Simulation summary

crystal, space group, system, functional, remark, result, expt.
CsHgBiF6, P312, -, HISS, -, bulk modulus B 21 GPa, -
TaRuSi, Cmcm, on the lattice of TaCoSi, DFT-PBEsol, -, DOS near EF (about ±0.2 eV) 0.757 states/eV per atom; isotropically averaged Drude plasma energy 4.746 eV; ⟨ρλ⟩ (orientational average) 9.155 10⁻¹⁶ Ω m², -
ScPdNi4, F-43m, "+3% uniaxial strain along [110], other dimensions held", DFT-PBEsol, -, minimum optical phonon frequency ω_min at the Γ point (imaginary modes negative) 112.2 cm^-1, -
Zn2TeSe, Cm, "+2.4% biaxial strain in the (001) plane, other dimensions held", DFT-PBEsol, -, mean in-plane normal stress in the tension-positive convention 1.701 GPa, -
La3Sb2Se, P-3m1, -, DFT-PBEsol, -, "bulk resistivity × MFP, basal plane 26.25 10⁻¹⁶ Ω m²; ρλ product along [001] 38.61 10⁻¹⁶ Ω m²; ν (Hill average) 0.271; polycrystalline P-wave velocity 4.073 km s⁻¹; isotropic aggregate VS 2.281 km s⁻¹; Debye characteristic temperature from elastic data 239.5 K", -
Sr2IrCd, Cm, +0.75% biaxial strain in the (001) plane, DFT-PBEsol, -, maximum first-shell bond length around iridium 2.667 Å; strain component in the direction normal to (001) -0.971 %, -
LuHI, R-3m, -, BEEF-vdW, -, formation energy -0.96 eV/atom, -
ZrCuSi2, P4/nmm, -, DFT-r2SCAN, -, minimum optical phonon frequency ω_min at the Γ point (imaginary modes negative) 142.5 cm^-1, -
LiLu2O3H, Immm, -, DFT-HSE06, -, effective mass of electrons 0.42 m_0, -
B4PAsSb2, Pmm2, at 12 GPa, B1WC, -, computed smallest valence-to-conduction band gap at the same k-point 0.969 eV, -
ZrTaSi, I4/mmm, -, DFT (LDA), -, DOS near EF (about ±0.4 eV) 0.524 states/eV per atom, -
NiS, F-43m, -, DFT-PBEsol, -, bulk modulus B 125 GPa, "NiS (NiAs type, P63/mmc): bulk modulus 156 GPa (isothermal, powder XRD)"
Sc2SiAl, Pmma, -, DFT-PBEsol, -, Debye characteristic temperature from elastic data 485.0 K, -
Mg2CdHgZnS5, Cm, -, DFT-PBEsol, -, minimum optical phonon frequency ω_min at the Γ point (imaginary modes negative) 32.65 cm^-1; one-third of the trace of the high-frequency dielectric tensor 5.782; direction-averaged n(0) 2.405, -
TaVMoRu, P4mm, +1% biaxial strain in the (100) plane, DFT-HSE06, -, DOS near EF (about ±0.2 eV) 0.252 states/eV per atom; average Fermi velocity 4.670 10⁵ m/s; strain energy Es 5.087 meV atom⁻¹; mean in-plane normal stress in the tension-positive convention 5.409 GPa, -
GaSiO3, P-31m, +0.75% shear strain between [0001] and [11-20], DFT-r2SCAN, without LO-TO splitting, highest phonon wavenumber at q = 0 (without LO–TO splitting) 828 cm^-1, -
MnGe4SSe4, R3m, -, DFT (LDA), not the ground state, largest local magnetic moment (spin contribution) 4.099 μ_B, -
Ba4TeSe3, R-3m, -, r2SCAN+D4, -, V/N 38.1 Å^3/atom, -
stannite-type Cu2ZnGeS4, -, "-1.5% biaxial strain in the (001) plane, other dimensions held", DFT-r2SCAN, -, strain energy Es 4.894 meV atom⁻¹; mean in-plane normal stress in the tension-positive convention -2.935 GPa, -
CsK4CuO2Se, P4/mmm, +1.5% uniaxial strain along [001], PBEsol+D3, -, V/N 28.3 Å^3/atom, -
Ti5Ir, P4/mmm, -, PET-OMAD-S (machine-learned potential), -, polycrystalline shear modulus in the Voigt-Reuss-Hill approximation 44.34 GPa; VRH-averaged elastic modulus E 118.7 GPa; C11 176.2 GPa; C12 103.7 GPa; C13 102.0 GPa; C33 142.9 GPa, -
Cs2AuCl, R3m, -, WC, -, V/N 42.9 Å^3/atom, -
NaAg3ZrS4, P-43m, -, r2SCAN+rVV10, -, hole conductivity effective mass (directional harmonic mean) 0.747 m_0, -
LiHfPtTl, F-43m, -, DFT-HSE06, -, computed smallest valence-to-conduction band gap at the same k-point 2.226 eV; hole conductivity effective mass (directional harmonic mean) 0.435 m_0; polycrystalline shear modulus in the Voigt-Reuss-Hill approximation 63.98 GPa; VRH-averaged elastic modulus E 166.5 GPa; C11 185.2 GPa; C12 116.5 GPa, -